Computed values

Task: estimate the r2SCAN meta-GGA result for rhombohedral O₆PdPuSr₂ in R3̄.
Answer: μ_0M_s 0.34 T

Q: What does r²SCAN+rVV10 give for orthorhombic F₄Te in P2₁2₁2₁?
A: The electron effective mass along c is 0.77 m₀, the effective mass of electrons along the crystallographic b axis is 2.9 m₀ and the a-axis electron effective mass is 5.3 m₀.

Q: What does r2SCAN meta-GGA give for monoclinic Au₂GdO₁₆S₄ in C2/m?
A: The m*_h,b is 2.9 m₀, the hole mass along an axis tilted 10° from [101] is 3.2 m₀ and the hole mass along an axis tilted 8° from [101̄] is 35 m₀.

Q: What does r2SCAN meta-GGA give for orthorhombic AlBaMg₄ in Pmma?
A: The V_zz(Ba) is 5.29 ×10²¹ V/m², the EFG asymmetry (Ba) is 0.22, the Ba quadrupolar coupling constant C_Q (absolute value) is 30.2 MHz, the highest ν_NQR(Ba) is 15.2 MHz, the V_zz(Al) is -1.04 ×10²¹ V/m² and the EFG asymmetry (Al) is 0.25.